Calculated properties

rhombohedral GaInSe$_3$ (R3c), (11-20) facet, 6.8 Å film by r2SCAN (remark: doubtful: it includes the strain energy of another functional's geometry) → specific surface energy 0.22 J m-2